DFT results

Within r2SCAN, Pd3CuBe2 (P4/mmm) is found to have a formation energy of -0.47 eV/atom.